## In2AlN2Sb (No. 6)
PET-OMat-S (machine-learned potential) results
formation energy: -0.10 eV per atom

## B2 WMo (Pm-3m)
r2SCAN results
density of states within about 0.2 eV of the Fermi energy: 0.469 states/eV per atom
mean carrier speed at the Fermi energy: 6.532 10⁵ m/s